Computed values

Task: estimate the PBEsol ΔSCF on r2SCAN+rVV10 geometries result for a C atom (in a molecule with no bond to the surface; bonded to 3 H and C; one of 2 alike) of intact adsorbed SiMe3(NEt2) on amorphous SiO2 with 4.1 OH per nm² (coverage 0.69 per nm²) (remark: not checked against measurements; one small patch, and a learned potential made the glass; the surface is metastable, as it has a lower form; at best metastable, as a reacted form is lower).
Answer: core-level C 1s binding-energy shift (relative to C bonded to 3 H and C in gaseous SiMe3(NEt2)) 0.42 eV

Task: estimate the DD-r2SCAN result for a vacancy neighboring substitutional zinc in diamond cubic elemental silicon (lowest-energy structure taken separately for each charge).
Answer: relaxation volume in charge state -1 with the Fermi level at the valence band maximum -23.9 Å3, relaxation volume for q = -1, E<sub>F</sub> at the CBM -21.2 Å3, biaxial strain coefficient of the defect formation energy ((001) plane, tensile positive), lowest value over all orientations, charge state -1, Fermi energy at the valence-band edge 178 meV/%, (dE_f/dε_∥)_max over orientations, (001) biaxial strain, tension positive, q = -1, E<sub>F</sub> = E<sub>VBM</sub> 204 meV/%, dE_f/dε for uniaxial stress ∥ [110] (ε > 0 in tension, q = -1, E<sub>F</sub> = E<sub>VBM</sub>, min. over orientations) 16 meV/% and maximum strain derivative of the defect formation energy over orientations, uniaxial tension along [110], charge state -1, Fermi level at the VBM 151 meV/%

Task: estimate the rev-vdW-DF2 with HSE06 band edges result for substitutional gold on the silicon site in β-trisilicon tetranitride (μ<sub>i</sub> = μ<sub>i</sub>(pure element) for every species) (remark: not converged with the cell's size; not checked against measurements).
Answer: defect formation energy with E<sub>F</sub> halfway between the VBM and CBM 8.65 eV and stable charge state q at midgap E<sub>F</sub> -2 e

Task: estimate the RPBE//r2SCAN+rVV10 result for the reaction Cl(surface) + HF(g) → F(surface) + HCl(g) on Si<sub>0.5</sub>Ge<sub>0.5</sub>(100)-(2×1) with one Cl per dimer atom, after F substitution of 6.5 Cl per nm² (1.23 nm² slab cell) (remark: r2SCAN+rVV10 missed its lab check on metals; a rebuilt layer, which a real surface needn't reach; one random arrangement of the alloy).
Answer: ΔE<sub>r</sub> averaged over coverage from 0 to this value -0.22 eV and interval-averaged reaction energy (coverage from 4.9/nm² to the current coverage) -0.22 eV

Task: estimate the B3LYP-D4/C-PCM with no outer waters result for [Sn(C<sub>6</sub>H<sub>4</sub>O<sub>2</sub>)(OH)<sub>2</sub>(H<sub>2</sub>O)<sub>2</sub>] (solvent: water) (octahedral, singlet, ligand bound by 2 phenolic O; ligand, in any protonation state: catecholate).
Answer: harmonic wavenumber of the highest-frequency mode 3793 1/cm

Task: estimate the r2SCAN meta-GGA result for a Si dangling bond (backed by two O and one Si) with added F near the interface of SiO2 on Si(110) (at a depth of 1.4 Å in amorphous SiO<sub>2</sub> from interface 1) (remark: one site in one model; the site was built around H, so may be tight; a lower structure may be missing; not checked against measurements).
Answer: binding energy of F relative to a free F atom (positive if bound), charge state 0 before and after binding 6.70 eV, fluorine binding energy referenced to the free atom for a Fermi level at the silicon valence band edge (positive when bound) 6.41 eV, binding energy relative to an isolated F atom with the Fermi level at Si midgap (positive = bound) 6.70 eV and energy required to remove F as a free atom with E<sub>F</sub> at the bottom of the Si conduction band 6.70 eV

Task: estimate the LAK on r2SCAN geometries result for a Ga atom (bonded to 5 O; 3.66 Å from the defect) at an O vacancy holding one H (charge +1; as H on metal; the missing O was bonded to 1 Ga and 2 Zn; nearest metals Ga at 1.6 Å, Zn at 2.0 Å, Zn at 2.1 Å, Zn at 3.4 Å and Ga at 3.6 Å) in low-density a-InGaZnO<sub>4</sub> (ρ = 5.24 g/cm³) (remark: such values missed their lab check; a learned potential made the glass; the sign means little, as η is near 1).
Answer: nuclear quadrupole coupling constant C_Q of ⁷¹Ga -12.4 MHz

Task: estimate the transition-state theory on r2SCAN+rVV10 (no better than guessing on published processes) result for the initial uptake of Si2H6 with no inhibitor on bare Si(100), with buckled dimers (p(2×2)) versus amorphous Si2N2O with 1.7 NH2, 3.4 OH and 3.4 NH per nm² (precursor at 10 Pa) (remark: this method missed its lab check on sticking probabilities; first steps on ideal surfaces, not a film's selectivity; one patch of a glass that a learned potential made; the slab has a lower form; this approach missed its lab check on selectivity).
Answer: Δlog₁₀(uptake rate) at 400 °C (bare Si minus Si<sub>2</sub>N<sub>2</sub>O) 9.7

Task: estimate the a collision-limit estimate on ωB97M-V//PBE0-D3(BJ) result for the gas-phase reaction [Zn(SiH3)2]2 → 2 Zn(SiH3)2 (remark: not checked against measurements; at the collision or kT/h limit).
Answer: log₁₀ of the upper-bound high-pressure-limit rate coefficient in s⁻¹ at 200 °C 13.0, log₁₀ of the upper-bound high-pressure-limit rate coefficient in s⁻¹ at 300 °C 13.1 and log₁₀ of the upper-bound high-pressure-limit rate coefficient in s⁻¹ at 400 °C 13.1

Task: estimate the HSE06 hybrid DFT result for a gallium vacancy neighboring substitutional germanium on the gallium site in hexagonal gallium(III) nitride (lowest-energy structure taken separately for each charge) (remark: not checked against measurements).
Answer: lowest diagonal component of the elastic dipole tensor in its principal axes, for charge state -2 and a Fermi level at the valence band edge (positive if it swells the crystal) 1.3 eV, middle principal elastic dipole moment at charge -2, Fermi level at VBM (sign convention: positive expands the crystal) 1.8 eV and elastic dipole tensor, max. principal value (q = -2, E<sub>F</sub> at VBM, > 0 for expansion) 4.9 eV

Q: What does r2SCAN+rVV10//rev-vdW-DF2 give for Rh(cyclo[C(CH2)CHCHCHCH]) adsorbed on Rh(211) (remark: the same calculation in rev-vdW-DF2 missed its lab check; the slab's lower magnetic state isn't used)?
A: The formation energy, ΔE<sub>form</sub>, using solid Rh, CH<sub>4</sub> gas and H<sub>2</sub> gas as references is 4.87 eV.

Q: What does r2SCAN meta-GGA give for a Ga atom (bonded to 5 O at 1.90 to 2.07 Å) in Ga<sub>2</sub>O<sub>3</sub> in the amorphous state (defect-free quenched configuration #1) (remark: such values missed their lab check; a learned potential made the glass)?
A: The nuclear quadrupole coupling constant C_Q of ⁷¹Ga is 6.6 MHz and the quadrupolar asymmetry parameter η<sub>Q</sub> is 0.76.

Task: estimate the RPBE//rev-vdW-DF2 result for CH3NC(CH3)NC adsorbed on Co/Si-terminated CoSi(100) (remark: the same calculation in rev-vdW-DF2 missed its lab check).
Answer: formation energy relative to CH<sub>4</sub>(g), NH<sub>3</sub>(g) and H<sub>2</sub>(g) 6.22 eV

Task: estimate the HSE06 + Boltzmann transport with a constant mean free path result for Ni<sub>2</sub>Zn<sub>3</sub>Ge in Fd-3m, No. 227 (r2SCAN-relaxed structure) (remark: not checked against measurements).
Answer: transverse ordinary magnetoresistance Δρ/ρ<sub>0</sub> (three-axis mean, B × mean free path = 100 T·nm) 3.9 %, transverse ordinary magnetoresistance Δρ/ρ<sub>0</sub> (three-axis mean, B × mean free path = 1000 T·nm) 56 %, longitudinal orbital MR ratio [ρ(B) − ρ(0)]/ρ(0) at Bℓ = 100 T nm, three-axis mean 2.4 % and longitudinal orbital MR ratio [ρ(B) − ρ(0)]/ρ(0) at Bℓ = 1000 T nm, three-axis mean 38 %

Task: estimate the r2SCAN meta-GGA result for an isolated 1.12 nm thick (111) slab of IrAl in Pm-3m, No. 221 (conduction along [1-21] at 300 K, 13 layers of atoms, each face ending in aluminum) (remark: not checked against measurements).
Answer: ballistic conductance divided by width (G<sub>b</sub>/W) 7.70 G₀/nm, ballistic electrical conductance divided by cross-section area 0.531 ×10¹⁵ S/m², per-area ballistic conductance ratio (G/A)/(G/A)_bulk 1.72 and conductivity normalised by its bulk value at the same constant τ 1.33

Task: estimate the transition-state theory on optB88-vdW//r2SCAN+rVV10 result for the reaction [C4H12NSi]* + Mo(CO)6 → [C4H12NSi]Mo(CO)5* + CO at a full inhibitor layer of bis(dimethylamino)dimethylsilane (bound by SiMe2(NMe2)2 + H* → SiC4H12N* + C2H7N; 1.8 per nm²) on non-crystalline Al<sub>2</sub>O<sub>3</sub> with 7.2 surface OH groups per square nanometer (1.11 nm² periodic slab, gas held at 10 Pa) (remark: not checked against measurements; an unconfirmed saddle; one patch of a glass that a learned potential made; the slab has a lower form; with estimated vibrations).
Answer: log10 of net reaction events per site per second at 150 °C, disregarding competing reactions -16.0, log10 of net reaction events per site per second at 250 °C, disregarding competing reactions -13.2 and log10 of net reaction events per site per second at 350 °C, disregarding competing reactions -11.2

Task: estimate the HISS result for O_i near the a-HfO<sub>2</sub>/a-InGaZn<sub>4</sub>O<sub>7</sub> interface (depth 7.1 Å in a-InGaZn<sub>4</sub>O<sub>7</sub> from interface 1, coordination: 1 In + 1 O + 1 Zn (q = 0), 1 Ga + 1 In + 1 Zn (q = -2)) (remark: one site in one model; a metastable level in HSE06; the defect moves or rebonds away from this site; not converged with the cell's size; the same calculation in HSE06 missed its lab check).
Answer: (-1/-2) charge transition level above the a-InGaZn<sub>4</sub>O<sub>7</sub> VBM 1.86 eV

Task: estimate the r2SCAN+rVV10 result for wurtzite-type GaN with zinc substituted on 25% and silicon on 25% of the cation sites (stress-free, single Ga<sub>24</sub>Zn<sub>12</sub>Si<sub>12</sub>N<sub>48</sub> special quasirandom structure, collective polarization reversal through the hexagonal-BN-like intermediate) (remark: not checked against measurements).
Answer: polarization switching barrier 495.5 meV per formula unit, energy of the switched state relative to the initial state, with the dopant sites unchanged 11.3 meV per formula unit and half of the polarisation reversal 2P_s along the c-axis 138.7 μC/cm²

Q: What does ωB97M-V/SMD//B3LYP-D4 give for the third intermediate in the aqueous cleavage of the Si-N bond of SiF3-N(SiH3)2 (a cluster model of silicon nitride) by HF with H3PO4 (3 further explicit waters, etchant at 1 mol/L, its parts already together, associative path; at this point: adduct)?
A: The Wiberg index of the scissile Si–N bond to the leaving group is 0.43, the IAO charge on the central Si atom is 1.96 e, the intrinsic atomic orbital (IAO) charge of the departing nitrogen is -1.09 e and the WBI(Si–O, new bond) is 0.45.

Q: What does RPBE//r2SCAN+rVV10 give for the reaction 1/2 H2(g) → H(surface) on H-covered AlN(10-10) at a coverage of 8.6 H atoms/nm², starting from the clean surface (0.93 nm² slab cell) (remark: not checked against measurements)?
A: The ΔE<sub>r</sub> averaged over coverage from 0 to this value is -0.74 eV and the interval-averaged reaction energy (coverage from 6.5/nm² to the current coverage) is -0.78 eV.

Q: What does r2SCAN-D4//PBE0-D3(BJ) give for the gas-phase reaction Pd(MeCp)(allyl) → Pd(allyl) + MeCp (remark: not checked against measurements)?
A: The bond dissociation enthalpy (BDE) at 298 K is 308.9 kJ/mol.

Task: estimate the r2SCAN+rVV10 result for the etch step *RuCl2 + *Cl → RuCl3(g) (the Ru is an adatom, and takes Cl from the terrace) on Ru(0001) with 1.0 Cl per nm² on its terrace (1.01 nm² cell) (remark: the saddle covers only part of the step; the saddle may be that of another motion).
Answer: Ru-Cl separation at the saddle point (bond formed in the reaction) 3.35 Å, length of the shortest of 3 scissile Ru-Cl bonds in the transition-state geometry 2.45 Å, length of the longest of 3 scissile Ru-Cl bonds in the transition-state geometry 3.55 Å and lower bound on the magnitude of the transition-state imaginary frequency 38 1/cm

Task: estimate the r2SCAN+rVV10//rev-vdW-DF2 result for Ta(NH<sub>2</sub>)(HI)I<sub>2</sub> adsorbed on (10-11)-oriented ε-TaN terminated by nitrogen atoms (remark: the same calculation in rev-vdW-DF2 missed its lab check; some starts fell apart, so it may be short-lived).
Answer: reaction energy to form it from solid tantalum and gaseous HI, NH<sub>3</sub> and H<sub>2</sub> -6.36 eV

Task: estimate the transition-state theory on r2SCAN+rVV10 (no better than guessing on published processes) result for the initial uptake of tetrakis(dimethylamido)hafnium after the inhibitor (dimethylamino)trimethylsilane (100 Pa; a layer with a one-molecule gap in each cell wherever it stays) on bare W(110) versus amorphous Si3N4 with 4.3 F and 4.3 NH per nm² (precursor pressure of 10 Pa) (remark: this method missed its lab check on sticking probabilities; first steps on ideal surfaces, not a film's selectivity; one patch of a glass that a learned potential made; the slab has a lower form; this approach missed its lab check on selectivity; uptake on W(110) may be too high).
Answer: log10 of the uptake rate on W(110) over that on fluorinated Si3N4 (150 °C) 0.7, log10 of the uptake rate on W(110) over that on fluorinated Si3N4 (250 °C) 2.4 and log10 of the uptake rate on W(110) over that on fluorinated Si3N4 (350 °C) 3.6